{"compound": "MoSeTe", "system": "sheet, two layers, parallel, Se over a hollow", "method": "PBE+D3(BJ)", "adhesion energy between the two layers [J/m2]": 0.548}
{"compound": "MoSe2", "system": "sheet, two layers, turned 180°, Se over Mo", "method": "PBE+D3(BJ)", "a-axis lattice constant [Å]": 3.280, "mean NN distance [Å]": 2.529, "z_max − z_min of the atomic positions [Å]": 9.738, "vertical separation of the two layer centers [Å]": 6.384}
{"compound": "MgSeO", "space_group": "R3m", "method": "DFT (PBEsol)", "calculated band gap Eg [eV]": 0.00}
{"compound": "monoclinic Ga2Al2As3Sb", "space_group": "C2, #5", "method": "GFN1-xTB (tight binding)", "volume [Å3/atom]": 23.9}
{"compound": "orthorhombic HfGeSi2O8", "space_group": "Pmm2, #25", "system": "2 + 2 superlattice", "method": "DFT (PBE)", "remark": "doubtful: it includes the strain energy of another functional's geometry", "heat of formation [eV per atom]": -2.47}
{"compound": "MoTe2", "system": "sheet, two layers, turned 180°, Te over Te", "method": "DFT-LDA", "ionisation energy [eV]": 5.16}
{"compound": "Al2SeS", "system": "sheet", "method": "revPBE+D3(BJ)", "remark": "doubtful", "ionisation energy [eV]": 6.01}
{"compound": "monoclinic SnPbSeTe", "space_group": "P2/m, #10", "system": "1 + 1 superlattice", "method": "PET-OMAD-S (machine-learned potential)", "volume [Å3/atom]": 29.8}